{"compound": "TiNi2", "space_group": "Cmcm", "method": "DFT (r2SCAN)", "V/N [A^3/atom]": 12}
{"compound": "WPt2", "space_group": "I4/mmm", "method": "DFT (r2SCAN)", "V/N [A^3/atom]": 15}
{"compound": "CdHg4Se5", "space_group": "I-4", "method": "HISS+SOC", "V/N [A^3/atom]": 28}
{"compound": "rhombohedral Cd₄STe₃", "space_group": "R3m", "method": "DFT-PBEsol", "V/N [A^3/atom]": 32}